First-principles data

We ran r2SCAN on Ti3GeN (Cmcm) and found that its temperature coefficient of resistivity at room temperature is 0.41 % per K, its ρ(77 K) is 2.6 uOhm cm, its ρ_wire (8 nm, 300 K, best of three axes) is 23 uOhm cm, its 300 K current-weighted mean free path of conduction electrons is 5.7 nm, its Drude momentum relaxation time at room temperature is 15 fs and its electronic thermal conductivity κ_e at room temperature estimated using the Wiedemann-Franz law is 24 W/m·K.